With PBEsol, we obtain for randomly placed Zn atoms on Cu sites in Cu in Fm-3m (5.8 per 100 lattice sites) a d_min(Zn–Zn) of 2.59 angstrom, a minimum Zn–Cu nearest-neighbor distance of 2.50 angstrom and a d_min(Cu–Cu) of 2.49 angstrom.